Calculated properties

compound; system; method; remark; result
amorphous mixed oxide of indium, gallium and zinc in the atomic proportions 2:2:1; Zn atom (bonded to 4 O at 1.92 to 2.06 Å), defect-free, quenched sample 2; HSE06 on r2SCAN geometries; "such values missed their lab check; a learned potential made the glass; the sign means little, as η is near 1"; nuclear quadrupole coupling constant C_Q of ⁶⁷Zn -27.0 MHz
InGaZnO4 in a low-density amorphous state at 4.75 g/cm³; "Zn atom (bonded to 4 O; 3.42 Å from the defect) at an O vacancy (charge 0; the missing O was bonded to 2 In and 1 Ga; nearest metals In at 1.7 Å, Ga at 1.7 Å, In at 1.8 Å, Zn at 3.4 Å and In at 3.8 Å)"; HSE06 on r2SCAN geometries; "such values missed their lab check; a learned potential made the glass"; nuclear quadrupole coupling constant C_Q of ⁶⁷Zn -28.3 MHz
a-In-Zn-O (cation ratio In:Zn = 1:3); "Zn atom (bonded to 4 O; 3.89 Å from the defect) at an O vacancy (charge 0; the missing O was bonded to 1 In and 3 Zn; nearest metals Zn at 1.7 Å, Zn at 1.9 Å, In at 2.2 Å, Zn at 2.4 Å and Zn at 3.1 Å)"; HSE06 on r2SCAN geometries; "such values missed their lab check; a learned potential made the glass; it may ionize in a larger cell; the sign means little, as η is near 1"; nuclear quadrupole coupling constant C_Q of ⁶⁷Zn -16.4 MHz
a-Ga-Zn-O (cation ratio Ga:Zn = 1:1); "Zn atom (bonded to 4 O; 3.57 Å from the defect) at an O vacancy holding two H (charge +2; as one H on metal and a hydroxyl; the missing O was bonded to 2 Ga and 1 Zn; nearest metals Ga at 1.7 Å, Ga at 2.1 Å, Zn at 2.2 Å, Zn at 3.3 Å and Zn at 3.5 Å)"; LAK on r2SCAN geometries; "such values missed their lab check; a learned potential made the glass"; nuclear quadrupole coupling constant C_Q of ⁶⁷Zn -25.5 MHz
a-In-Zn-O (cation ratio In:Zn = 1:1); Zn atom (bonded to 4 O at 1.94 to 2.10 Å), defect-free, quenched sample 3; LAK on r2SCAN geometries; "such values missed their lab check; a learned potential made the glass; the sign means little, as η is near 1"; nuclear quadrupole coupling constant C_Q of ⁶⁷Zn 24.4 MHz
amorphous In-Ga-Zn oxide (In:Ga:Zn = 10:1:1); "Zn atom (bonded to 5 O; 3.06 Å from the defect) at interstitial H (charge -1; as H on metal; nearest metals In at 2.0 Å, In at 2.0 Å, In at 2.5 Å, In at 3.0 Å and Zn at 3.1 Å)"; HSE06 on r2SCAN geometries; "such values missed their lab check; a learned potential made the glass; usually not the lowest form at this charge"; nuclear quadrupole coupling constant C_Q of ⁶⁷Zn 22.4 MHz
amorphous In-Ga-Zn oxide (In:Ga:Zn = 1:1:2); "Zn atom (bonded to 5 O; to 4 O without the defect; 3.55 Å from the defect) at an O vacancy holding one H (charge -1; as H on metal; the missing O was bonded to 1 In, 1 Ga and 2 Zn; nearest metals Zn at 2.0 Å, Ga at 2.0 Å, In at 2.1 Å, Zn at 2.3 Å and Zn at 3.4 Å)"; LAK on r2SCAN geometries; "such values missed their lab check; a learned potential made the glass; it may ionize in a larger cell; metals trap two of the electrons, and in HSE06 such forms are almost never as stable as charge +1; the sign means little, as η is near 1"; nuclear quadrupole coupling constant C_Q of ⁶⁷Zn 15.3 MHz
amorphous mixed oxide of indium, gallium and zinc in the atomic proportions 3:1:1; Zn atom (bonded to 4 O at 1.92 to 2.21 Å), defect-free, quenched sample 2; r2SCAN with semicore states; "such values missed their lab check; a learned potential made the glass"; nuclear quadrupole coupling constant C_Q of ⁶⁷Zn 25.2 MHz
amorphous In-Ga-Zn oxide (In:Ga:Zn = 2:1:1); "Zn atom (bonded to 4 O; to 5 O without the defect; 3.20 Å from the defect) at interstitial H (charge -1; as H on metal; nearest metals Zn at 1.6 Å, Zn at 1.7 Å, In at 2.6 Å, Ga at 2.9 Å and Zn at 3.2 Å)"; r2SCAN; "such values missed their lab check; a learned potential made the glass; usually not the lowest form at this charge; includes a lasting rearrangement of the glass"; "nuclear quadrupole coupling constant C_Q of ⁶⁷Zn 27.8 MHz; electric field gradient asymmetry parameter 0.79"
amorphous mixed oxide of indium, gallium and zinc in the atomic proportions 1:1:4; "Zn atom (bonded to 4 O; to 5 O without the defect; 3.51 Å from the defect) at an O vacancy (charge +2; the missing O was bonded to 1 Ga and 3 Zn; nearest metals Zn at 1.8 Å, Zn at 2.3 Å, Zn at 2.3 Å, Ga at 2.3 Å and Ga at 3.2 Å)"; r2SCAN; "such values missed their lab check; a learned potential made the glass; includes a lasting rearrangement of the glass"; "nuclear quadrupole coupling constant C_Q of ⁶⁷Zn -10.2 MHz; electric field gradient asymmetry parameter 0.11"
amorphous mixed oxide of indium, gallium and zinc in the atomic proportions 2:1:2; "Zn atom (neighbours O at 1.97, 2.03, 2.03 and 2.09 Å; nearest metal In at 2.90 Å; 2.15 Å from the defect) at an O vacancy (charge +2; the missing O was bonded to 1 Ga and 3 Zn; nearest metals Ga at 2.1 Å, Zn at 2.2 Å, Zn at 2.3 Å, Zn at 2.7 Å and Zn at 3.2 Å)"; LAK on r2SCAN geometries; "such values missed their lab check; a learned potential made the glass; includes a lasting rearrangement of the glass"; "nuclear quadrupole coupling constant C_Q of ⁶⁷Zn -17.9 MHz; electric field gradient asymmetry parameter 0.82"
a-Ga-Zn-O (cation ratio Ga:Zn = 1:5); "Zn atom (bonded to 3 O and 1 H; to 4 O without the defect; 1.90 Å from the defect) at an O vacancy holding one H (charge +1; as H on metal; the missing O was bonded to 4 Zn; nearest metals Zn at 1.8 Å, Zn at 1.9 Å, Zn at 1.9 Å, Zn at 2.7 Å and Ga at 3.8 Å)"; LAK on r2SCAN geometries; "such values missed their lab check; a learned potential made the glass"; nuclear quadrupole coupling constant C_Q of ⁶⁷Zn -23.1 MHz